Calculated properties

We ran DFT (PBEsol) on Y₂Sc₃N₅(010) surface (#71) (9.4 Å thin film) (remark: doubtful: it includes the strain energy of another functional's geometry) and found that its surface energy is 1.26 J/m2.

When YCuAs₂(100) surface (#129) (7.7 Å thin film) is calculated with SevenNet-0 (machine-learned potential), the surface energy is 0.74 J/m2.

We ran DFT (r2SCAN) on LuScAlN₃(010) surface (#44) (9.0 Å thin film) and found that its surface energy is 1.08 J/m2.

When the (11-20) surface of 2H-CuInO2 (P63/mmc) (5.0 Å film) is calculated with PBEsol+D3 (remark: doubtful: it includes the strain energy of another functional's geometry), the surface energy is 1.30 J/m2.

We ran DFT (PBEsol) on SrCaCd₄Sb₄(010) surface (#12) (7.0 Å thin film) and found that its surface energy is 0.57 J/m2.

We ran MACE-MPA-0 (machine-learned potential) on TaTi(110) surface (#221) (11.6 Å thin film) and found that its surface energy is 1.77 J/m2.

When Cu₃Sn(100) surface (#59) (8.7 Å thin film) is calculated with DFT (PBEsol), the surface energy is 1.36 J/m2.

When the (11-20) surface of InAlSbAs (P3m1) (15.3 Å film) is calculated with PET-MAD-S 1.6 (machine-learned potential), the surface energy is 0.53 J/m2.

We ran revPBE on the (010) surface of Ge5STe4 (Cm) (8.3 Å film) (remark: doubtful: it includes the strain energy of another functional's geometry) and found that its surface energy is 0.10 J/m2.

When the (11-20) surface of In3P2Sb (P3m1) (8.6 Å film) is calculated with DFT (LDA) (remark: doubtful: it includes the strain energy of another functional's geometry), the surface energy is 0.61 J/m2.

We ran DFT (PBEsol) on CrB-type ZrSi(001) surface (9.4 Å thin film) and found that its surface energy is 2.01 J/m2.

We ran DFT (PBEsol) on BeOs₂Si(110) surface (#225) (8.1 Å thin film) and found that its surface energy is 2.68 J/m2.

When the (010) surface of beta-AuSe (C2/m) (5.6 Å film) is calculated with DFT (PBEsol), the surface energy is 0.83 J/m2.

When 9R-ZnS(112̄0) surface (7.5 Å thin film) is calculated with DFT (PBE) (remark: doubtful: it includes the strain energy of another functional's geometry), the surface energy is 0.37 J/m2.

We ran PET-OMat-S (machine-learned potential) on Ga₃AlPAs₃(010) surface (#8) (7.9 Å thin film) and found that its surface energy is 0.62 J/m2.

When the (010) surface of GeSi4C (Imm2) (3.6 Å film) is calculated with DFT (LDA), the surface energy is 1.15 J/m2.

We ran DFT (PBE) on the (100) surface of TiPdSi2 (Pmn21) (5.9 Å film) and found that its surface energy is 1.15 J/m2.

When cubic ZnSe(110) surface (8.0 Å thin film) is calculated with DFT (PBE) (remark: doubtful: it includes the strain energy of another functional's geometry), the surface energy is 0.29 J/m2. Experiment gives it a surface energy of 0.6 J/m² ((110) face, fracture energy, fracture experiments).

We ran PET-OMat-S (machine-learned potential) on PtPd₅Si₃(010) surface (#38) (22.4 Å thin film) and found that its surface energy is 1.36 J/m2.

We ran PET-OMat-S (machine-learned potential) on the (100) surface of HfTiSi2 (Pmn21) (7.4 Å film) and found that its surface energy is 1.85 J/m2.

When the (001) surface of ZnSb2 (Pa-3) (16.4 Å film) is calculated with r²SCAN+D4, the surface energy is 0.29 J/m2.

We ran PW91 on AuBi₂(111) surface (#225) (16.4 Å thin film) (remark: doubtful: it includes the strain energy of another functional's geometry) and found that its surface energy is 0.39 J/m2.

When ordered Zr₀.₅Hf₀.₅O₂(100) surface (#119) (6.0 Å thin film) is calculated with MACE-MPA-0 (machine-learned potential), the surface energy is 0.89 J/m2.

We ran DFT (PBEsol) on the (100) surface of NbNi3 (Pmmn) (8.4 Å film) and found that its surface energy is 2.48 J/m2.

When ordered PbS₀.₅Te₀.₅(112̄0) surface (#156) (4.3 Å thin film) is calculated with MACE-MPA-0 (machine-learned potential), the surface energy is 0.16 J/m2.

We ran DFT (PBEsol) on the (010) surface of Sr3P4 (Fdd2) (4.3 Å film) and found that its surface energy is 0.61 J/m2.

When the (100) surface of CaNiGeH (P4/nmm) (5.9 Å film) is calculated with DFT (PBE) (remark: doubtful: it includes the strain energy of another functional's geometry), the surface energy is 0.99 J/m2.

We ran PET-MAD-S 1.6 (machine-learned potential) on delta2-MoN(101̄0) surface (10.0 Å thin film) and found that its surface energy is 1.58 J/m2.

When Mg₄Sb₂O(001) surface (#139) (14.4 Å thin film) is calculated with DFT (PBEsol), the surface energy is 0.52 J/m2.

We ran PET-MAD-S 1.6 (machine-learned potential) on GaBP₂(112̄0) surface (#156) (7.0 Å thin film) and found that its surface energy is 0.70 J/m2.

When TaNb₂HfC₃(112̄0) surface (#160) (4.8 Å thin film) is calculated with PET-OMAD-S (machine-learned potential), the surface energy is 3.14 J/m2.

When NiCuAl₂(110) surface (#123) (8.2 Å thin film) is calculated with PET-OMat-S (machine-learned potential), the surface energy is 1.26 J/m2.